{"compound": "silicon vacancy (V_Si) in the vicinity of the Si(001)-Si4O5N2 interface", "system": "at a depth of 3.4 Å in the Si from interface 1", "method": "HSE06", "remark": "one site in one model; shallow levels aren't counted; a nearby site is lower; a lower state of another sort isn't counted; a broken-symmetry spin state", "stable charge with the Fermi level at the VBM of Si [e]": 1, "stable charge with the Fermi level at the CBM of Si [e]": -1}
{"compound": "Si dangling bond (backed by two O and one Si) with added S near the interface of SiO2 on Si(110)", "system": "1.4 Å into the a-SiO2 from interface 1", "method": "HSE06", "remark": "one site in one model; shallow levels aren't counted; a lower structure may be missing; the passivant also bonds to other atoms", "stable charge with the Fermi level at the VBM of Si [e]": 1, "stable charge with the Fermi level at the CBM of Si [e]": -1}
{"compound": "an N vacancy near the interface of Si2N2O on Si(001)", "system": "3.3 Å into the amorphous Si2N2O from interface 1, at a site bonded to 3 Si", "method": "TASK", "remark": "one site in one model; shallow levels aren't counted", "stable charge with the Fermi level at the VBM of Si [e]": 1, "stable charge with the Fermi level at the CBM of Si [e]": -1}